4H-SiC (P63mc), Sc on Si's site next to a vacancy of C, on the hexagonal site of C and the quasi-cubic site of Si, net spin 0 μB at charge -1 and 1 μB at charge -2
functional: DFT-r2SCAN
remark: the spin is unsure; a lower electronic state was found; such values missed their lab check
free-to-bound emission linewidth at 0 K (hole capture in charge state -2): 0.37 eV